Calculated properties

We ran DFT-LDA on the CrRh₂Te₄ (001) surface (C2/m, monoclinic) (thickness t = 17.8 Å) and found that its calculated band gap Eg is 0.0 eV.
When CrRu₅Si₄ (P4/mmm, tetragonal) is calculated with PET-OMat-S (machine-learned potential) (remark: not the ground state), the heat of formation is -0.5 eV per atom.
When a neutral Ta monovacancy (VTa) in TaCo₂Al₅ (I4/mmm, tetragonal) (supercell of 40 atoms) is calculated with r2SCAN+rVV10, the average DOS within approximately ±0.4 eV of the Fermi level is 0.297 states/eV per atom.
We ran DFT (PBEsol) on Mn₃FeSn₂F₁₂ (C2, monoclinic) and found that its mean interatomic distance between manganese and its 6 nearest neighbouring atoms is 2.109 angstrom and its mean interatomic distance between iron and its 6 nearest neighbouring atoms is 2.064 angstrom.
We ran DFT-LDA on CdHgZn3Se5 (Imm2) and found that its calculated minimum direct energy gap is 0.324 eV.
When a Mo atom occupying an Al lattice site (MoAl) in 211 MAX phase Nb₂AlC (1 in every 8 substituted) is calculated with r2SCAN meta-GGA, the cell parameter a is 3.104 angstrom, the length of lattice vector c is 14.00 angstrom, the average of the 12 shortest interatomic distances from the doping site is 2.997 angstrom and the relative change in mean atomic volume is 0.301 %.
When a neutral Nb monovacancy (VNb) (site 2 of 3) in TiNbO₄ (Cm, monoclinic) (supercell of 36 atoms) is calculated with DFT-LDA, the average DOS within approximately ±0.4 eV of the Fermi level is 0.334 states/eV per atom.
When Ta₃Mn (P4/mmm, tetragonal) is calculated with r2SCAN meta-GGA, the volume is 16 Å³ per atom.
We ran r2SCAN meta-GGA on a Sb atom occupying a Si lattice site (SbSi) in Zn₂GeSi₂O₈ (C2/m, monoclinic) (16.7% Sb-doped) and found that its cell parameter a is 12.25 angstrom, its cell parameter along the b axis is 2.861 angstrom, its length of lattice vector c is 9.449 angstrom, its average of the 6 shortest interatomic distances from the doping site is 2.115 angstrom and its relative change in mean atomic volume is 3.125 %.
When MnFeCo₂ (P4/mmm, tetragonal) is calculated with r2SCAN+rVV10, the average DOS within approximately ±0.4 eV of the Fermi level is 0.507 states/eV per atom, the spin polarization near the Fermi level is 21.32 % and the maximum local spin moment is 3.167 μ_B.
We ran PBEsol+SOC on a Cd atom occupying a Si lattice site (CdSi) in wadsleyite (Mg₂SiO₄) (Imma, orthorhombic) (1 in every 8 substituted) and found that its net spin magnetization integrated over the cell is 2 μ_B, its maximum local spin moment is 0.375 μ_B and its highest atom-resolved orbital moment mL in absolute value is 0.007 μ_B.
When CaZrO₃ (Cmcm, orthorhombic) is calculated with r2SCAN meta-GGA, the CBM effective mass is 0.81 m_e.